HSE06 gives BaFe$_{3}$MnO$_{7}$ in Cc a magnetic moment per atom of 0.00 μB/atom.
r²SCANh gives GaNa$_{3}$O$_{5}$Ti in Pna2$_{1}$ a magnetic moment per atom of 0.00 μB/atom.
PBEsol predicts that Li4PbO4 in Cmcm has a magnetic moment per atom of 0.00 μB/atom.
HSE06 gives perovskite potassium trifluoronickelate in Pm-3m a magnetic moment per atom of 0.00 μB/atom.